{"formula": "single Co adatom on the Co_0.75Mg_0.25 surface alloy on Co(0001) (alloyed in the top layer only)", "xc": "RPBE", "remark": "the added element's arrangement is assumed", "distance to the nearest Co atom (at its lowest site) [Å]": 2.29, "height above the clean surface's outermost atom (at its lowest site) [Å]": 0.83, "Bader charge (at its lowest site) [e]": -0.43, "magnitude of its Hirshfeld spin moment (at its lowest site) [μB]": 2.10}